With PET-OMat-S (machine-learned potential), we obtain for the neutral point defect Ge_Nb in half-Heusler NbIrGe (24-atom host supercell, chemical potentials taken from the elemental phases) an E_form of 1.28 eV.
With MACE-MPA-0 (machine-learned potential), we obtain for HfTa2Mn3 [P4/mmm] a bulk modulus B of 223 GPa.
With r2SCAN, we obtain for Au substituting for Ag in AgGa6Sn [P4/mmm] (1 in 4) a lattice constant a of 4.277 Å, a unit-cell edge length c of 8.337 Å, a mean distance between the dopant and its 12 nearest neighbours of 2.923 Å and a relative change in volume per atom of 0.052 %.
With r2SCAN, we obtain for ZrRhAs(010) surface [Pnma] (7.8 Å thick) an electronic DOS in a window of about ±0.2 eV centered on the Fermi energy of 0.531 states/eV per atom.
With HSE06, we obtain for CoPdNi2(11-20) surface [P-6m2] (3.8 Å thick) a magnetization M of 1.10 Bohr magnetons per atom.
With PBEsol, we obtain for the point defect Y_Zr (15-fold site) in Zr3Pd2Zn7 [C2/m] (1 in every 9 substituted) an electronic DOS in a window of about ±0.4 eV centered on the Fermi energy of 0.795 states/eV per atom.
With PET-OMat-S (machine-learned potential), we obtain for the neutral point defect Va_S (site 3 of 3) in Hg3Zn5S3Se5 [P3m1] (48-atom host supercell, chemical potentials taken from the elemental phases) an E_form of 1.55 eV.
Calculations on the neutral point defect In_i in InCoSb [F-43m] (24-atom host supercell, chemical potentials taken from the elemental phases) with HSE06 (remark: doubtful: it includes the strain energy of another functional's geometry) yield an E_form of 2.41 eV.